Computed values

At the DFT-r2SCAN level, Fe$_{2}$GeRh (space group No. 216) shows a largest atom-resolved magnetic moment of 3.02 μ_B, a saturation magnetization of 1.25 T, a magnitude of the spin polarisation P at the Fermi energy of 22 % and a ferromagnetic stabilization energy relative to the lowest competing magnetic order of 137 meV per magnetic atom.
At the DFT-r2SCAN level, CoNi$_{3}$Pt$_{2}$ (space group No. 123) shows a largest atom-resolved magnetic moment of 2.10 μ_B, a saturation magnetization of 0.81 T, a magnitude of the spin polarisation P at the Fermi energy of 65 % and a ferromagnetic stabilization energy relative to the lowest competing magnetic order of 19 meV per magnetic atom.
According to r2SCAN+U, O$_{6}$TiV$_{2}$ (space group No. 84) has a largest atom-resolved magnetic moment of 0.79 μ_B, a saturation magnetization of 0.26 T and a ferromagnetic stabilization energy relative to the lowest competing magnetic order of 2 meV per magnetic atom.
At the r2SCAN+rVV10 level, CsEu$_{2}$F$_{7}$ (space group No. 227) (remark: the magnetic order is undecided) shows a largest atom-resolved magnetic moment of 5.92 μ_B, a saturation magnetization of 0.00 T and a ferromagnetic stabilization energy relative to the lowest competing magnetic order of -1 meV per magnetic atom.